Calculated properties

## LuAg₂Al [Fm3̄m, cubic]
DFT-PBEsol results
average volume per atom: 18 A^3/atom

## Hf₂CSe [R3m, rhombohedral]
DFT-PBEsol results
length of lattice vector a: 3.379 Å
lattice parameter c: 18.71 Å
ρ: 12.07 g cm⁻³
average nearest-neighbour interatomic distance: 2.392 Å

## LuCuOTe [P4/nmm]
DFT-PBEsol results
G_Hill: 37.49 GPa
Young's modulus (Voigt–Reuss–Hill average): 98.41 GPa
c11: 176.3 GPa
c12: 51.00 GPa
c13: 56.32 GPa

## K₂HgSnSe₄ [I4̄2m, tetragonal], +1.5% (001) biaxial strain
DFT-HSE06 results
remark: without LO-TO splitting
highest-frequency Γ mode without LO–TO splitting: 243 cm^-1

## AgSi₂P₃ [Imm2, orthorhombic]
DFT-r2SCAN results
remark: without LO-TO splitting
highest-frequency Γ mode without LO–TO splitting: 530 cm^-1

## FeRhCoSi [F4̄3m, cubic], -1% [001] uniaxial strain
DFT (LDA) results
average DOS within approximately ±0.2 eV of the Fermi level: 1.512 states/eV per atom
average v_F: 1.880 10⁵ m/s
spin polarisation of the electronic states near the Fermi level: -68.87 %
highest spin magnetic moment among all atomic sites: 2.729 Bohr magnetons

## ordered Sc₀.₇₅In₀.₂₅N [P4̄3m, cubic]
SevenNet-0 (machine-learned potential) results
largest normal-mode wavenumber at the simulation cell's Brillouin-zone center: 629.3 cm^-1
mixing enthalpy with respect to F4̄3m InN and F4̄3m ScN: -11.12 meV/atom

## Cs₃KRb₂Au₃I₃ [Cm, monoclinic]
MS-B86bl results
remark: doubtful
electron effective mass: 0.61 m_0

## HgB₂C₈N₈ [P3̄m1, trigonal], (0001) in-plane biaxial strain of +3%, no out-of-plane cell relaxation
r2SCAN+D3(BJ) results
remark: without LO-TO splitting
highest-frequency Γ mode without LO–TO splitting: 2327 cm^-1

## Ca2IrZnC [P4/mmm]
DFT-PBEsol results
bulk modulus B: 82 GPa

## MgSc₂Zr [P4mm, tetragonal]
sX-LDA results
calculated VBM–CBM gap: 0.0 eV

## SrCaIn₄O₈ [F4̄3m, cubic]
r2SCAN+D3(BJ)-ATM results
lowest optical phonon frequency at Γ (imaginary shown as negative): 94.69 cm^-1
average high-frequency dielectric constant: 3.746
n_avg (long-wavelength limit, mean over directions): 1.936
birefringence Δn (n_e − n_o): 0.000

## SrS₂ [I4/mcm, tetragonal]
DFT (LDA) results
formation energy from the elements: -1.7 eV atom⁻¹

## Cd₃Hg₃Se₅Te [P3m1, trigonal], -1.5% (101̄0) biaxial strain
DFT-PBEsol results
average volume per atom: 29 A^3/atom

## TiNBr [R3̄m, rhombohedral]
DD-r2SCANH+SOC results
calculated minimum direct energy gap: 2.335 eV

## Sn₃C [P3̄m1, trigonal]
PET-OMAD-S (machine-learned potential) results
remark: without LO-TO splitting
highest-frequency Γ mode without LO–TO splitting: 559 cm^-1

## BaSrAuSb [F-43m]
PET-MAD-S 1.6 (machine-learned potential) results
longitudinal sound velocity v_l (polycrystalline): 2.943 km s⁻¹
shear sound speed (polycrystalline): 1.593 km s⁻¹
elastic Debye temperature θ_D: 165.3 K

## CuSnBi [P63mc]
DFT-PBEsol results
formation energy from the elements: 0.1 eV atom⁻¹

## Ca2ZrTiN4 [P2/m], at 4 GPa
GW (G0W0 from r2SCAN) results
calculated VBM–CBM gap: 0.9 eV

## Tl₂CdSnTe₃Se [Cm, monoclinic]
DFT-r2SCAN results
lowest optical phonon frequency at Γ (imaginary shown as negative): 25.90 cm^-1

## Cs₄RbCuO₂Se [P4/mmm, tetragonal]
DFT-PBEsol results
average volume per atom: 34 A^3/atom

## YCoAl₅ [P4/mmm, tetragonal], +3% [100] uniaxial strain
MACE-MPA-0 (machine-learned potential) results
remark: without LO-TO splitting
highest-frequency Γ mode without LO–TO splitting: 370 cm^-1

## SrZn2Cl4F2 [C2/m]
DFT-PBEsol results
bulk modulus B: 39 GPa

## PdV [Pm3̄m, cubic]
r2SCAN+rVV10 results
average DOS within approximately ±0.2 eV of the Fermi level: 1.135 states/eV per atom
highest spin magnetic moment among all atomic sites: 2.187 Bohr magnetons

## LuCuO2 [R-3m], -1% biaxial strain in the (10-10) plane
DFT-HSE06 results
lowest optical phonon frequency at Γ (imaginary shown as negative): 114.5 cm^-1

## Sr₃LaFe₄C₄ [I4mm, tetragonal]
DFT-PBEsol results
c33: 83.06 GPa
c44: 8.51 GPa
Poisson's ratio (Voigt–Reuss–Hill average): 0.276

## NaBaAgSnS₄ [I4̄, tetragonal]
DFT-HSE06 results
calculated VBM–CBM gap: 2.3 eV

## SrCaAuSb [F4̄3m, cubic]
BEEF-vdW results
c44: 15.17 GPa
Poisson's ratio (Voigt–Reuss–Hill average): 0.260
longitudinal sound velocity v_l (polycrystalline): 3.246 km s⁻¹
shear sound speed (polycrystalline): 1.850 km s⁻¹
elastic Debye temperature θ_D: 197.7 K

## InBiO₂ [R3̄m, rhombohedral]
MACE-MPA-0 (machine-learned potential) results
remark: without LO-TO splitting
highest-frequency Γ mode without LO–TO splitting: 505 cm^-1

## Ta₂SiB [P6₃/mmc, hexagonal]
DFT (LDA) results
average volume per atom: 14 A^3/atom

## TiIrPtAu [Pmmm, orthorhombic]
vdW-DF3-opt1 results
average volume per atom: 15 A^3/atom

## Pb₂HfTiSe₆ [P1̄, triclinic]
DFT-HSE06 results
formation energy from the elements: -1.0 eV atom⁻¹